Simulation summary

Task: estimate the HSE06 on r2SCAN geometries result for an O atom (of a hydroxyl; neighbours Zn at 2.08 Å (which has 4 O), In at 2.21 Å (6 O), In at 2.47 Å (6 O); H at 0.976 Å; 0.98 Å from the defect) at an O vacancy holding two H (charge +2; as one H on metal and a hydroxyl; the missing O was bonded to 1 In, 1 Ga and 1 Zn; nearest metals Ga at 1.6 Å, Zn at 2.0 Å, Zn at 3.0 Å, In at 3.0 Å and In at 3.6 Å) in a-InGaZnO4 (low density, 5.24 g/cc) (remark: such values missed their lab check; a learned potential made the glass).
Answer: C_Q(¹⁷O) -5.38 MHz and asymmetry parameter of the nuclear quadrupole interaction 0.75